Computed values

HSE06-D3(BJ)//r2SCAN+rVV10 with a ωB97M-V cluster correction predicts that the etch step (*O)2Si(OH)2 + H2O(g) → (*O)Si(OH)3 + *OH (H2O breaking the Si-O back bond; once the site has reacted with 1 H2O) on α-cristobalite SiO2(101) with 4.9 NH2 per nm² (1.63 nm² cell) (remark: not checked against measurements; the surface is metastable, as it has a lower form) has an energy change on adsorption of the intact reactant (negative if bound) of -0.48 eV and a ΔE_rxn from isolated reactants to product of 0.12 eV.